[DFT (LDA)] monoclinic ZnGa2PoTe3 in No. 8 (remark: doubtful: it includes the strain energy of another functional's geometry): energy of mixing from ZnGa2Po4 and ZnGa2Te4 in the Fmm2 structure = 1.268 meV/atom